{"formula": "(2×2)-O/Ru(0001) (0.25 ML, hcp hollow)", "case": "surface Ru atom (bonded to 9 Ru, and to N of the adsorbate; 1.2 Å below the adsorbate-free surface's top heavy atom) beside the adsorbed product of the step N2H4 → NHNH2* + H* (N2H4 dissociates at a bond to H), adsorbate coverage of 0.99 per nm²", "xc": "r2SCAN on r2SCAN+rVV10 geometries", "remark": "the product may have lower forms", "Bader charge on Ru in the ground state [e]": 0.14, "q_Bader(Ru) with the core hole (hole charge included) [e]": -0.17}